First-principles data

Q: What does r2SCAN give for a Si dangling bond (backed by two Si and one O) with added O near the interface of HfO2/SiO2 on Si(001) (0.5 Å inside the Si from interface 4, where its bottom (001) surface meets SiO2) (remark: one site in one model; the site was built around H, so may be tight; a lower structure may be missing; the passivant also bonds to other atoms; includes a wider rearrangement of the stack; not checked against measurements)?
A: The passivation energy E_pass vs. molecular O2 (EF = Ev + Eg/2 of Si, exothermic if negative) is -3.77 eV and the defect passivation reaction energy from H2O evolving H2, exothermic negative, EF at midgap of Si is -1.29 eV.